Computed values

Compound & Symmetry & Method & Result \\
\hline
Sr$_{2}$Pt$_{4}$GaGe$_{3}$ (strontium platinum gallium germanide) & #115 & r²SCAN & hyperbolic spectral bandwidth Δ(ħω) 0.00 eV; average interband contribution to Im(ε) in the 800–2500 nm range 37 \\
Hf-Nb compound HfNb$_{15}$ & #221 & r²SCAN & absorptive part of the interband relative permittivity at 0.5 eV 46; absorptive part of the interband relative permittivity at 0.75 eV 15; absorptive part of the interband relative permittivity at 1 eV 13; absorptive part of the interband relative permittivity at 1.25 eV 14; absorptive part of the interband relative permittivity at 1.5 eV 15; absorptive part of the interband relative permittivity at 2 eV 14 \\